DFT results

r2SCAN run on C49 HfSi2 [Cmcm] finished: bulk elastic modulus = 136 GPa
r2SCAN+DMFT at 600 K with a fixed double counting, paramagnetic run on MnHf2 [Fd-3m, no. 227], double counting: fixed, kelvin: 600 finished: DMFT spectral gap in the paramagnetic state = 0.0 eV, m*/m_band (DMFT) = 1.35, coefficient of the T-linear electronic heat capacity per formula unit in DMFT = 4.8 mJ/(mol K²), DMFT long-time local moment along one axis in the paramagnetic state, maximum over sites = 0.46 μ_B, largest equal-time local moment ⟨m_z²⟩^(1/2) from dynamical mean-field theory (DMFT) = 2.13 μ_B
G0W0@r2SCAN run on Bi3O2Se3 [I4/mmm] finished: bandgap calculated with G0W0 = 1.03 eV
r2SCAN run on ordered W0.75Mo0.25 [Fm-3m, no. 225] finished: rigidity modulus = 149 GPa, modulus of elasticity in tension = 386 GPa
r2SCAN+U run on CaGeVO4 [Pnma, no. 62] finished: bulk elastic modulus = 110 GPa
r2SCAN run on TaHfN2 [Pbcm, no. 57], dilute B solute finished: N-site substitutional solution enthalpy of B = -0.35 eV, enthalpy of solution of B substituting for N at the solubility limit = 1.03 eV, misfit volume of substitutional boron on the nitrogen sublattice = 3.4 Å³
r2SCAN run on Cu3AsSe2S2 [C2, no. 5] finished: ρ_calc = 5.14 g/cm³, signed distance to the hull of all other phases (positive above) = 24 meV per atom, cohesive energy per atom = 3.42 eV atom⁻¹
r2SCAN+rVV10 run on Zr5As2Te4 [R-3m, no. 166] finished: maximum zone-center phonon frequency without the nonanalytic correction = 252 cm^-1